| Compound | Functional | Strongest IR peak position in HSE06 [cm^-1] | IR intensity of the strongest mode (HSE06) [km/mol per formula unit] | Total IR intensity per unit volume (HSE06) [km/mol per Å³] | HSE06 intensity of the strongest IR band as a share of the total IR intensity [%] | Highest Γ-point phonon frequency without LO–TO splitting (HSE06) [cm^-1] |
|---|---|---|---|---|---|---|
| sibirskite (CaBO<sub>2</sub>(OH)) | HSE06 | 2985 | 1556 | 92.73 | 26 | 3080 |